Computed values

crystal; symmetry; theory; remark; result
monoclinic InTeI; #14; an independent-particle absorption spectrum (r2SCAN, shifted to HSE06's gap); -; "threshold energy hν for an absorption coefficient of 1 per micron 2.39 eV; independent-particle electronic dielectric constant 6.78; polarization anisotropy of the absorption onset 0.12 eV; calculated absorption onset relative to the band gap 0.09 eV"
cubic K4TaSe4F; #215; r2SCAN with independent particles and HSE06's gap, where absorption reaches 1 per μm; by direct transitions alone, 0.13 eV above the indirect gap; threshold energy hν for an absorption coefficient of 1 per micron 3.50 eV